{"formula": "Ga2AlBAs4", "sg": "R3m", "case": "(11-20) surface, 3.9 Å film", "xc": "BEEF-vdW", "ionization energy [eV]": 5.63}